{"formula": "ordered WS0.5SeTe0.5", "sg": "P3m1", "case": "neutral vacant Se site (site 1 of 2), relative to the pure elements, supercell of 24 atoms", "xc": "rev-vdW-DF2", "formation enthalpy [eV]": 3.0}
{"formula": "Pd3Ni3Ag2Sn4", "sg": "P2/m", "case": "neutral vacant Pd site (11-fold site), relative to the pure elements, supercell of 24 atoms", "xc": "r²SCAN+SOC", "remark": "doubtful: it includes the strain energy of another functional's geometry", "formation enthalpy [eV]": 0.5}
{"formula": "Sc3Ir2NiSn3", "sg": "P31m", "case": "neutral antisite Sc on the Ir sublattice, relative to the pure elements, supercell of 27 atoms", "xc": "r2SCAN", "remark": "doubtful", "formation enthalpy [eV]": 2.2}
{"formula": "Zr3NbC2N2", "sg": "P-6m2", "case": "neutral vacant C site, relative to the pure elements, supercell of 32 atoms", "xc": "PET-OMat-S (machine-learned potential)", "formation enthalpy [eV]": 0.8}
{"formula": "NbMoSi", "sg": "Pnma", "case": "neutral vacant Nb site, relative to the pure elements, supercell of 24 atoms", "xc": "r2SCAN", "formation enthalpy [eV]": 2.9}
{"formula": "cesium hydride", "sg": "P-6m2", "case": "neutral Li at an interstitial site, Cs-rich environment, 36 atoms per supercell", "xc": "WC", "remark": "doubtful: it includes the strain energy of another functional's geometry", "formation enthalpy [eV]": 1.1}
{"formula": "ordered Ga1.5Al1.5N2As", "sg": "P3m1", "case": "neutral vacant As site (next to 3 Al and 1 Ga), relative to the pure elements, supercell of 36 atoms", "xc": "LDA", "remark": "doubtful: it includes the strain energy of another functional's geometry", "formation enthalpy [eV]": -0.6}
{"formula": "Sc4H11F", "sg": "Cm", "case": "neutral vacant Sc site (next to 11 H), relative to the pure elements, supercell of 32 atoms", "xc": "HSE06", "remark": "doubtful: it includes the strain energy of another functional's geometry", "formation enthalpy [eV]": 5.3}
{"formula": "Ni3In2Bi", "sg": "P-6m2", "case": "neutral antisite Bi on the Ni sublattice, relative to the pure elements, supercell of 36 atoms", "xc": "r2SCAN", "formation enthalpy [eV]": 3.7}
{"formula": "La7In", "sg": "Fm-3m", "case": "neutral In-on-La antisite (next to 2 In and 10 La), 32-atom cell, La-rich", "xc": "MACE-MPA-0 (machine-learned potential)", "formation enthalpy [eV]": 0.3}
{"formula": "cadmium hexafluorozirconate", "sg": "Fm-3m", "case": "neutral vacant Zr site, relative to the pure elements, supercell of 32 atoms", "xc": "r²SCAN+D3(BJ)", "formation enthalpy [eV]": 24.8}
{"formula": "LiNbTe2", "sg": "P63/mmc", "case": "neutral Nb-on-Te antisite, 32-atom cell, from the pure elements", "xc": "AM05", "remark": "doubtful: it includes the strain energy of another functional's geometry", "formation enthalpy [eV]": 4.9}
{"formula": "Al4NPAs2", "sg": "Pmm2", "case": "neutral vacant As site, relative to the pure elements, supercell of 32 atoms", "xc": "HSE06", "remark": "doubtful: it includes the strain energy of another functional's geometry", "formation enthalpy [eV]": 3.1}
{"formula": "Ni4Ag3In3", "sg": "P-3m1", "case": "neutral Ag vacancy (11-fold site), 30-atom cell, from the pure elements", "xc": "r2SCAN", "formation enthalpy [eV]": 1.1}
{"formula": "La5Rh2Ge", "sg": "Fmmm", "case": "neutral antisite La on the Rh sublattice, relative to the pure elements, supercell of 32 atoms", "xc": "r²SCAN+SOC", "formation enthalpy [eV]": 3.0}
{"formula": "Hf2Pd9Bi", "sg": "P4/mmm", "case": "neutral antisite Hf on the Pd sublattice (site 2 of 4), relative to the pure elements, supercell of 24 atoms", "xc": "r2SCAN", "formation enthalpy [eV]": 2.3}